Crystal, Symmetry, System, Theory, Remark, Result
3C-SiC, -, "Si vacancy, minimum-energy configuration at every charge state", DD-r2SCAN, the spin is unsure; not checked against measurements, "P_min (q = 0), lowest principal value of the elastic dipole tensor P_ij (P > 0 for expansion) 3.8 eV; middle principal value of the elastic dipole tensor P_ij at q = 0 (positive = expands the crystal) 6.1 eV; P_1 in the 0 charge state (elastic dipole principal values ordered P_1 ≥ P_2 ≥ P_3, positive for dilatation of the crystal) 6.1 eV"
theta-Al2O3, -, "defect pair of Mg on the Al site and a H interstitial, minimum-energy configuration at every charge state", HSEsol, not checked against measurements, "P_min (q = 0), lowest principal value of the elastic dipole tensor P_ij (P > 0 for expansion) 2.4 eV; middle principal value of the elastic dipole tensor P_ij at q = 0 (positive = expands the crystal) 9.7 eV; P_1 in the 0 charge state (elastic dipole principal values ordered P_1 ≥ P_2 ≥ P_3, positive for dilatation of the crystal) 11.6 eV"
diamond cubic Si, Fd-3m, "Br interstitial, lowest-energy state along the hop path", PBEsol, a rival form or path lies close; the same calculation in r2SCAN missed its lab check, "lowest principal value of the elastic dipole tensor for q = +1, E_F = E_VBM (positive = expansive) 4.9 eV; elastic dipole tensor, middle principal component, q = +1, E_F at VBM, positive if the defect expands the lattice 7.0 eV; largest principal elastic dipole component, q = +1, Fermi level referenced to and set at the VBM (positive sign for lattice dilation) 26.8 eV"
m-HfO2, -, "B interstitial, minimum-energy configuration at every charge state", DD-r2SCAN, not checked against measurements, "lowest principal value of the elastic dipole tensor for q = +1, E_F = E_VBM (positive = expansive) 1.4 eV; elastic dipole tensor, middle principal component, q = +1, E_F at VBM, positive if the defect expands the lattice 7.9 eV; largest principal elastic dipole component, q = +1, Fermi level referenced to and set at the VBM (positive sign for lattice dilation) 9.9 eV"
InGaZnO4, P2/m, "defect pair of a Zn vacancy and a H interstitial, ordered cation distribution, stable (not metastable) configuration for each charge state", r2SCAN, not checked against measurements, "lowest principal value of the elastic dipole tensor for q = -1, E_F = E_VBM (positive = expansive) -8.7 eV; elastic dipole tensor, middle principal component, q = -1, E_F at VBM, positive if the defect expands the lattice -0.6 eV; largest principal elastic dipole component, q = -1, Fermi level referenced to and set at the VBM (positive sign for lattice dilation) 0.5 eV"
hexagonal close-packed Ru, -, "Re-vacancy complex, lowest-energy state along the hop path", r2SCAN, a rival form or path lies close; the same calculation in PBEsol missed its lab check, "algebraically smallest eigenvalue of P_ij, the elastic dipole tensor (positive if the crystal expands) -6.6 eV; intermediate eigenvalue of the elastic dipole tensor (positive for lattice expansion) -6.3 eV; highest principal component of the elastic dipole tensor, P_max (positive for expansion of the host) -5.8 eV"
wurtzite AlN, P63mc, "interstitial Cl, in the lowest form on its migration path", HSE06, not checked against measurements, "lowest principal value of the elastic dipole tensor for q = +1, E_F = E_VBM (positive = expansive) 10.2 eV; elastic dipole tensor, middle principal component, q = +1, E_F at VBM, positive if the defect expands the lattice 17.0 eV; largest principal elastic dipole component, q = +1, Fermi level referenced to and set at the VBM (positive sign for lattice dilation) 35.8 eV"
alpha-quartz SiO2, P3221, "interstitial Pt, in its lowest form at each charge", HSE06, the supercell may bias an open shell's anisotropy; not checked against measurements, "lowest principal value of the elastic dipole tensor for q = +1, E_F = E_VBM (positive = expansive) 1.6 eV; elastic dipole tensor, middle principal component, q = +1, E_F at VBM, positive if the defect expands the lattice 3.1 eV; largest principal elastic dipole component, q = +1, Fermi level referenced to and set at the VBM (positive sign for lattice dilation) 5.7 eV"
C, Fd-3m, "Al on C's site next to As on C's site, in its lowest form at each charge", DD-r2SCAN, the pair may not be bound, "lowest principal value of the elastic dipole tensor for q = +1, E_F = E_VBM (positive = expansive) 30.7 eV; elastic dipole tensor, middle principal component, q = +1, E_F at VBM, positive if the defect expands the lattice 66.7 eV; largest principal elastic dipole component, q = +1, Fermi level referenced to and set at the VBM (positive sign for lattice dilation) 66.7 eV"
diamond-cubic Ge, Fd-3m, "interstitial Ni, in its lowest form at each charge", DD-r2SCAN, -, "P_min (q = 0), lowest principal value of the elastic dipole tensor P_ij (P > 0 for expansion) 2.3 eV; middle principal value of the elastic dipole tensor P_ij at q = 0 (positive = expands the crystal) 2.3 eV; P_1 in the 0 charge state (elastic dipole principal values ordered P_1 ≥ P_2 ≥ P_3, positive for dilatation of the crystal) 5.3 eV"
A-La2O3, -, "Zr interstitial, lowest-energy state along the hop path", r2SCAN, not checked against measurements, "lowest principal value of the elastic dipole tensor for q = +4, E_F = E_VBM (positive = expansive) 11.3 eV; elastic dipole tensor, middle principal component, q = +4, E_F at VBM, positive if the defect expands the lattice 13.2 eV; largest principal elastic dipole component, q = +4, Fermi level referenced to and set at the VBM (positive sign for lattice dilation) 39.3 eV"
β-Si3N4, -, "Se on the N site, minimum-energy configuration at every charge state", HSE06, a doubtful state; not checked against measurements, "lowest principal value of the elastic dipole tensor for q = -1, E_F = E_VBM (positive = expansive) 10.0 eV; elastic dipole tensor, middle principal component, q = -1, E_F at VBM, positive if the defect expands the lattice 20.4 eV; largest principal elastic dipole component, q = -1, Fermi level referenced to and set at the VBM (positive sign for lattice dilation) 30.2 eV"
hcp Ti, -, substitutional Nb, r2SCAN, the same calculation in PBEsol missed its lab check, "algebraically smallest eigenvalue of P_ij, the elastic dipole tensor (positive if the crystal expands) 0.4 eV; intermediate eigenvalue of the elastic dipole tensor (positive for lattice expansion) 0.4 eV; highest principal component of the elastic dipole tensor, P_max (positive for expansion of the host) 1.9 eV"
monoclinic ZrO2, P21/c, "Ge on Zr's site, in its lowest form at each charge", DD-r2SCAN, the supercell may bias an open shell's anisotropy; not checked against measurements, "lowest principal value of the elastic dipole tensor for q = +1, E_F = E_VBM (positive = expansive) -15.0 eV; elastic dipole tensor, middle principal component, q = +1, E_F at VBM, positive if the defect expands the lattice -5.1 eV; largest principal elastic dipole component, q = +1, Fermi level referenced to and set at the VBM (positive sign for lattice dilation) 0.0 eV"
beta-Ga2O3, C2/m, "P on the Ga site, minimum-energy configuration at every charge state", HSE06, not checked against measurements, "lowest principal value of the elastic dipole tensor for q = +2, E_F = E_VBM (positive = expansive) -4.7 eV; elastic dipole tensor, middle principal component, q = +2, E_F at VBM, positive if the defect expands the lattice -3.8 eV; largest principal elastic dipole component, q = +2, Fermi level referenced to and set at the VBM (positive sign for lattice dilation) 0.7 eV"
wurtzite ZnO, -, "Cu on the Zn site, minimum-energy configuration at every charge state", r2SCAN, not checked against measurements, "P_min (q = 0), lowest principal value of the elastic dipole tensor P_ij (P > 0 for expansion) -1.3 eV; middle principal value of the elastic dipole tensor P_ij at q = 0 (positive = expands the crystal) 0.3 eV; P_1 in the 0 charge state (elastic dipole principal values ordered P_1 ≥ P_2 ≥ P_3, positive for dilatation of the crystal) 0.3 eV"
Si2N2O, Cmc21, "interstitial As, in the lowest form on its migration path", r2SCAN, a rival form or path lies close; not checked against measurements, "lowest principal value of the elastic dipole tensor for q = -1, E_F = E_VBM (positive = expansive) 3.8 eV; elastic dipole tensor, middle principal component, q = -1, E_F at VBM, positive if the defect expands the lattice 6.3 eV; largest principal elastic dipole component, q = -1, Fermi level referenced to and set at the VBM (positive sign for lattice dilation) 28.0 eV"
CuAu-I ordered InGaAs2, P-4m2, "O on As's site, an ordered alloy, in its lowest form at each charge", DD-r2SCAN, not checked against measurements, "lowest principal value of the elastic dipole tensor for q = +1, E_F = E_VBM (positive = expansive) -10.4 eV; elastic dipole tensor, middle principal component, q = +1, E_F at VBM, positive if the defect expands the lattice -7.8 eV; largest principal elastic dipole component, q = +1, Fermi level referenced to and set at the VBM (positive sign for lattice dilation) 3.5 eV"
bixbyite In2O3, Ia-3, "Tc on the In site, minimum-energy configuration at every charge state", DD-r2SCAN, the supercell may bias an open shell's anisotropy; not checked against measurements, "lowest principal value of the elastic dipole tensor for q = +2, E_F = E_VBM (positive = expansive) -4.7 eV; elastic dipole tensor, middle principal component, q = +2, E_F at VBM, positive if the defect expands the lattice -4.2 eV; largest principal elastic dipole component, q = +2, Fermi level referenced to and set at the VBM (positive sign for lattice dilation) -3.9 eV"
wurtzite BeO, P63mc, "H interstitial, lowest-energy state along the hop path", HSE06, not checked against measurements, "lowest principal value of the elastic dipole tensor for q = -1, E_F = E_VBM (positive = expansive) 8.3 eV; elastic dipole tensor, middle principal component, q = -1, E_F at VBM, positive if the defect expands the lattice 10.0 eV; largest principal elastic dipole component, q = -1, Fermi level referenced to and set at the VBM (positive sign for lattice dilation) 10.0 eV"